DFT results

r2SCAN meta-GGA predicts that tetragonal CoNi9Cu2 (space group P4/mmm) has an average Bader volume of Co of 10.2 Å³, an average Bader volume of Ni of 10.7 Å³ and an average Bader volume of Cu of 10.5 Å³.
r2SCAN+rVV10 predicts that orthorhombic Sb(SeH)Se (space group Pnma) has an average Bader volume of Sb of 24.1 Å³, an average Bader volume of H of 7.2 Å³ and an average Bader volume of Se of 30.2 Å³.
r2SCAN meta-GGA gives SrPdP2O7 (space group Imma) an average Bader volume of Sr of 17.7 Å³, an average Bader volume of Pd of 15.9 Å³, an average Bader volume of P of 2.8 Å³ and an average Bader volume of O of 15.7 Å³.
r2SCAN meta-GGA gives tetragonal Ba2SrGa2O6 (space group I4/mmm) an average Bader volume of Ba of 22.5 Å³, an average Bader volume of Sr of 15.7 Å³, an average Bader volume of Ga of 8.7 Å³ and an average Bader volume of O of 13.9 Å³.